Crystal; System; Theory; Remark; Direct multiphonon capture cross-section at 300 K (hole capture at charge -1) [cm²]
4H-SiC; Be substituting for Si (Be_Si), on the hexagonal site of Si, net spin 2 μB at charge 0 and 1 μB at charge -1; r2SCAN + one-dimensional multiphonon theory with HSE06 coupling; "the spin is unsure; from an extrapolated curve; near or past the s-wave limit, so it only shows fast capture; such values missed their lab check badly, and real capture can be far faster"; 1e-12